First-principles data

Compound  System  Theory  Remark  Result
clean, fully strained Si$_{0.5}$Ge$_{0.5}$(001)-2×1, lattice-matched in plane to Si (strain −2.0%)  reaction PH3(g) → PH2* + H* (dissociative adsorption; PH2 goes to the Si atom and H to the Ge atom) at the two atoms of one dimer (bare Si and bare Ge), cell cross-section 2.36 nm² parallel to the surface  HSE06-D3(BJ)//r2SCAN+rVV10  not checked against measurements; one random arrangement of the alloy  pre-reaction adsorption energy, negative when bound -1.37 eV; reaction energy from separated reactants to product -1.89 eV
α-cristobalite SiO$_2$(101) at a surface fluorine density of 4.9 nm⁻²  ligand transfer F* + Al(C2H5)3 → C2H5* + AlF(C2H5)2, which hands C2H5 to a top Si atom (originally bonded to 3 O and 1 F), simulation cell with a 1.63 nm² cross-section parallel to the surface  rev-vdW-DF2//r2SCAN+rVV10  not checked against measurements  binding energy of the reactant on the surface before reaction (negative if bound) -0.54 eV; energy of the separated products relative to the separated reactants -0.91 eV; reaction energy from the separated reactants to the adsorbed products, before desorption -1.27 eV; desorption energy of the gaseous reaction product 0.36 eV
stepped (0001) surface of 4H-SiC (bilayer step height), all other surface sites capped by H  reaction H(g) + SiH2Cl* → SiH2* + HCl(g) (abstraction by a radical) at a surface C atom at a step's edge, co-adsorbed H on an adjacent C, slab supercell with 2.62 nm² surface area per side  HSE06-D3(BJ)//r2SCAN+rVV10  not checked against measurements  pre-reaction adsorption energy, negative when bound -0.16 eV; reaction energy with both reactants and products at infinite separation 0.09 eV; reaction energy from separated reactants to adsorbed products, before desorption -0.01 eV; energy cost of desorbing the gaseous product from the surface 0.10 eV
(100) ScF$_3$ at the fivefold site  ligand transfer F* + AlCl(CH3)2 → Cl* + AlF(CH3)2, which hands Cl to a top Sc atom (originally bonded to 5 F; already with 1 Cl in place of as many F), simulation cell with a 1.62 nm² cross-section parallel to the surface  ωB97M-V//r2SCAN+rVV10  not checked against measurements  binding energy of the reactant on the surface before reaction (negative if bound) -2.23 eV
hydroxylated α-Al2O3(0001), with 15.3 bridging OH per nm²  reaction O-InMe2* + H2O → O-InMe(OH)* + CH4 (co-reactant's ligand exchange; following O-H* + InMe3 → O-InMe2* + CH4; the grafted In is bonded to one O and one OH of the surface), 1.37 nm² cell  RPBE//r2SCAN+rVV10  not checked against measurements  reactant E$_{ad}$ (negative for exothermic adsorption) -0.28 eV; E$_{rxn}$ (non-interacting reactants to non-interacting products) -0.79 eV; E(separated products) − E(separated reactants) at the best site found -1.18 eV; reaction energy from isolated reactants to adsorbed products (before desorption) -0.66 eV; ΔE for desorption of the volatile product -0.13 eV
Ge(100)-(2×1), with one OH and one H on each dimer, and every OH on the same side of the row  etch step (*Ge)2(*GeH)Ge(OH) + H2O(g) → (*Ge)(*GeH)Ge(OH)2 + *GeH (H2O breaking the Ge-Ge back bond), at the Ge that starts bonded to O at 1.80, Ge at 2.44, Ge at 2.45 and Ge at 2.52 Å, whose 2.45 Å bond breaks, 1.28 nm² cell  rev-vdW-DF2//r2SCAN+rVV10  not checked against measurements  initial-state adsorption energy E$_{ad}$ (negative for binding) -0.69 eV; product energy relative to the separated reactants 0.20 eV
Si(100)-(2×1):F with one F per dimer atom  etch step F2(g) → F (on a further Si) + F (on the site's neighbour Si and the site's own Si), with the surface's Si-Si (the named bond) parted (the first reaction of F2 near the Si-Si back bond of (*Si)2(*SiF)SiF; biaxially strained by -2%), computational cell spanning 1.14 nm² in the surface plane  HSE06-D3(BJ)//r2SCAN+rVV10  not checked against measurements; its electronic state is in doubt  initial-state adsorption energy E$_{ad}$ (negative for binding) 0.00 eV
InN(000$\bar{1}$) surface with hydrogen adatoms  reaction Ga(C2H5)3(g) + H* → Ga(C2H5)2* + C2H6(g) (exchange with a surface group; the molecule's C atom bonds to the surface group's H atom, and the rest of the molecule stays on the surface) at a surface N atom, H-covered to 0.75 monolayer, 1.30 nm² periodic surface cell  r2SCAN+rVV10  not checked against measurements  pre-reaction adsorption energy, negative when bound -1.99 eV; reaction energy with both reactants and products at infinite separation -0.95 eV; reaction energy from separated reactants to adsorbed products, before desorption -1.26 eV; energy cost of desorbing the gaseous product from the surface 0.31 eV
GaN(0001) with every top Ga atom capped, three in four by OH and one in four by H$_2$O  reaction O-H* + InMe3 → O-InMe2* + CH4 (first ligand exchange), cell cross-section 1.05 nm² parallel to the surface  RPBE//r2SCAN+rVV10  not checked against measurements; other bonds change too; the polar slab has an unscreened field  pre-reaction adsorption energy, negative when bound 0.21 eV; reaction energy with both reactants and products at infinite separation -1.19 eV; reaction energy from separated reactants to adsorbed products, before desorption -1.06 eV; energy cost of desorbing the gaseous product from the surface -0.12 eV
LiF (100)  ligand transfer F* + SiCl4 → Cl* + SiFCl3, which hands Cl to a top Li atom (originally bonded to 5 F), simulation cell with a 1.18 nm² cross-section parallel to the surface  rev-vdW-DF2//r2SCAN+rVV10  not checked against measurements  binding energy of the reactant on the surface before reaction (negative if bound) -0.30 eV; energy of the separated products relative to the separated reactants -0.12 eV; reaction energy from the separated reactants to the adsorbed products, before desorption -0.41 eV; desorption energy of the gaseous reaction product 0.29 eV
β-phase Si$_3$N$_4$ (0001) surface functionalized with NH$_2$ at 6.0 groups/nm² and NH at 6.0 groups/nm²  etch step (*N)2(*NH)Si(CF3) + HF(g) → (*N)2SiF(CF3) + *NH2 (HF breaking the Si-N back bond (to *NH)), computational cell spanning 1.50 nm² in the surface plane  RPBE//r2SCAN+rVV10  not checked against measurements  initial-state adsorption energy E$_{ad}$ (negative for binding) -0.44 eV
bare θ-TaN(0001), ending in Ta  etch step CH3Cl(g) → CH3 (on 3 Ta) + Cl (on 3 Ta) (CH3Cl breaking its C-Cl bond), 0.89 nm² cell  rev-vdW-DF2//r2SCAN+rVV10  not checked against measurements; its electronic state is in doubt; the surface is metastable, as it has a lower form  binding energy of the reactant on the surface before reaction (negative if bound) -0.95 eV; reaction energy relative to the separated reactants -4.18 eV